With PBEsol on HSE06 geometries, we obtain for the nitrogen-sulfur pair (N_C–S_C) in 4H-carborundum (space group P6₃mc) (4H polytype, charge 0, spin 1/2, on the hexagonal site of C and the quasi-cubic site of C, about Cs symmetry, nucleus: C with 4 Si at 1.84 to 1.89 Å, 1.84 Å from the atom with the most spin) (remark: probably depends on the cell's size; rough, as it's sensitive to the k-mesh) an A_iso(¹³C) of 48.7 MHz and an axial component b of the carbon-13 hyperfine tensor (A∥ = a + 2b) of 1.00 MHz.
With PBEsol on HSE06 geometries, we obtain for cobalt at a substitutional site (Co_C) in diamond (carbon) (charge 0, spin 1/2, about C2v symmetry, nucleus: C with 4 C at 1.51 to 1.55 Å, 2.62 Å from the atom with the most spin, mean of 4 alike) an A_iso(¹³C) of 9.87 MHz, an axial component b of the carbon-13 hyperfine tensor (A∥ = a + 2b) of 1.55 MHz and a ∫(ρ↑ − ρ↓) dV over the atom's Voronoi cell of 0.013 electrons.